DFT results

Hf2AsP [P63/mmc], (11-20) surface, 5.5 Å film by PBEsol => work function 4.12 eV
aluminum telluride Al2Te3 [I41md], neutral Te-site vacancy (2-fold site), supercell of 40 atoms, under tellurium-rich conditions by PET-OMat-S (machine-learned potential) => formation energy 2.35 eV
Ru4NiSi5 [C2/m], (100) surface, 11.7 Å film by HISS => work function 5.03 eV
nickel tungsten oxide NiWO4 [P21/c], (001) facet, t_film = 10.0 Å by HSE06 => electron affinity 4.75 eV
Ti2Al [P-62m], neutral Al vacancy, 36-atom cell by AM05 => density of states within about 0.4 eV of the Fermi level 0.986 states/eV per atom
lanthanum indium oxide La3InO3 [C2/m] by HSE06 (remark: doubtful) => density of states within about 0.4 eV of the Fermi level 0.164 states/eV per atom
palladium selenide Pd5Se2 [C2/c], (001) facet, t_film = 8.2 Å by HSE06 => calculated band gap 0.00 eV
Cs2TiBr5I [I4mm], (100) facet, t_film = 11.5 Å by LDA => ionization energy 6.26 eV
tantalum niobium chromium nitride Ta2Nb2CrN5 [I4mm], (110) facet, t_film = 8.6 Å by r2SCAN (remark: not the ground state) => mean distance to the nearest neighbour 2.127 Å, distance between the film's outermost nuclei 7.141 Å, shortest distance between two atoms 2.072 Å
TiBi intermetallic [P4/nmm], 2D form, 2 ML by rev-vdW-DF2 => work function 4.50 eV
Au3InBi2 intermetallic [C2/m] by HISS (remark: doubtful) => density of states within about 0.4 eV of the Fermi level 0.263 states/eV per atom
Y4Ir4Ga [C2/m], neutral Y vacancy (7-fold site), 27-atom cell, from the pure elements by r2SCAN => formation energy 3.88 eV
Cr3PdN [Pm-3m] by PBEsol+DMFT (remark: not the ground state) => largest lasting moment of a d shell in the paramagnet 1.052 μB, largest instantaneous moment of a d shell 2.319 μB
Zr3Co2Ag [P4/mmm] by r2SCAN => volume 17.2 Å³/atom
MgCu6Zn6 intermetallic [P6/mmm] by PET-MAD-S 1.6 (machine-learned potential) (remark: without LO-TO splitting) => highest zone-center phonon frequency 313 cm-1
scandium manganese silicide ScMnSi, (100)-cut slab, ~8 Å thick, indexed on the ordered crystal's axes, outermost Mn replaced by Fe by SOGGA => work function 3.76 eV